r2SCAN gives Na2Li2PbO4 (C2/m, monoclinic) (remark: the crystal is unstable) a ΔE for O2 release of 2.92 eV per molecule.